DFT results

r2SCAN+rVV10 gives C36H34O2 in P-1 a mean Bader basin volume V_Bader of C of 10.4 Å^3, a mean Bader basin volume V_Bader of H of 6.7 Å^3 and a mean Bader basin volume V_Bader of O of 13.2 Å^3.
r2SCAN+rVV10 gives Rb2RuBr4F2 in C2/m a mean Bader basin volume V_Bader of Rb of 27.2 Å^3, a mean Bader basin volume V_Bader of Ru of 12.8 Å^3, a mean Bader basin volume V_Bader of Br of 36.2 Å^3 and a mean Bader basin volume V_Bader of F of 17.4 Å^3.
r2SCAN+U+rVV10 gives Fe3Sb2O4Br4 in Cmce a mean Bader basin volume V_Bader of Fe of 12.0 Å^3, a mean Bader basin volume V_Bader of Sb of 22.4 Å^3, a mean Bader basin volume V_Bader of O of 14.4 Å^3 and a mean Bader basin volume V_Bader of Br of 35.9 Å^3.
DFT-r2SCAN predicts that LaCu6Au6 in Immm has a mean Bader basin volume V_Bader of La of 19.1 Å^3, a mean Bader basin volume V_Bader of Cu of 11.8 Å^3 and a mean Bader basin volume V_Bader of Au of 19.8 Å^3.
DFT-r2SCAN gives SrCu3Al2 in Cmcm a mean Bader basin volume V_Bader of Sr of 19.7 Å^3, a mean Bader basin volume V_Bader of Cu of 22.1 Å^3 and a mean Bader basin volume V_Bader of Al of 10.7 Å^3.
r2SCAN+U predicts that K2Cr3Cl2F6 in P2_1/c has a mean Bader basin volume V_Bader of K of 19.7 Å^3, a mean Bader basin volume V_Bader of Cr of 11.5 Å^3, a mean Bader basin volume V_Bader of Cl of 33.4 Å^3 and a mean Bader basin volume V_Bader of F of 14.6 Å^3.
r2SCAN+U+rVV10 gives Ag5MnCl8 in I-4 a mean Bader basin volume V_Bader of Ag of 18.8 Å^3, a mean Bader basin volume V_Bader of Mn of 12.7 Å^3 and a mean Bader basin volume V_Bader of Cl of 25.0 Å^3.
r2SCAN+rVV10 predicts that Ba3AsAt2 in C2/m has a mean Bader basin volume V_Bader of Ba of 31.4 Å^3, a mean Bader basin volume V_Bader of As of 48.6 Å^3 and a mean Bader basin volume V_Bader of At of 57.2 Å^3.
DFT-r2SCAN gives CrPd6Au in P4/mmm a mean Bader basin volume V_Bader of Cr of 10.5 Å^3, a mean Bader basin volume V_Bader of Pd of 15.5 Å^3 and a mean Bader basin volume V_Bader of Au of 17.3 Å^3.
DFT-r2SCAN predicts that Bi2ScIrO8 in Cmmm has a mean Bader basin volume V_Bader of Bi of 14.7 Å^3, a mean Bader basin volume V_Bader of Sc of 8.8 Å^3, a mean Bader basin volume V_Bader of Ir of 12.0 Å^3 and a mean Bader basin volume V_Bader of O of 13.5 Å^3.
r2SCAN+U predicts that Rb2NpBr4Cl2 in C2/m has a mean Bader basin volume V_Bader of Rb of 30.7 Å^3, a mean Bader basin volume V_Bader of Np of 19.0 Å^3, a mean Bader basin volume V_Bader of Br of 41.0 Å^3 and a mean Bader basin volume V_Bader of Cl of 34.5 Å^3.
r2SCAN+rVV10 gives Ca5Bi2As2 in Cmce a mean Bader basin volume V_Bader of Ca of 15.0 Å^3, a mean Bader basin volume V_Bader of Bi of 52.8 Å^3 and a mean Bader basin volume V_Bader of As of 39.1 Å^3.
DFT-r2SCAN predicts that Ti2Ta2Nb5 in P-1 has a mean Bader basin volume V_Bader of Ti of 12.9 Å^3, a mean Bader basin volume V_Bader of Ta of 19.9 Å^3 and a mean Bader basin volume V_Bader of Nb of 18.9 Å^3.
r2SCAN+U gives Sr3Co2O6 in C2 a mean Bader basin volume V_Bader of Sr of 16.0 Å^3, a mean Bader basin volume V_Bader of Co of 9.3 Å^3 and a mean Bader basin volume V_Bader of O of 13.4 Å^3.
r2SCAN+rVV10 gives C13H13N3O4 in P2_1 a mean Bader basin volume V_Bader of C of 9.8 Å^3, a mean Bader basin volume V_Bader of H of 4.8 Å^3, a mean Bader basin volume V_Bader of O of 16.9 Å^3 and a mean Bader basin volume V_Bader of N of 12.0 Å^3.
r2SCAN+rVV10 gives C5H16CrN2O4 in P-1 a mean Bader basin volume V_Bader of N of 12.7 Å^3, a mean Bader basin volume V_Bader of H of 4.7 Å^3, a mean Bader basin volume V_Bader of Cr of 7.4 Å^3, a mean Bader basin volume V_Bader of C of 8.0 Å^3 and a mean Bader basin volume V_Bader of O of 17.4 Å^3.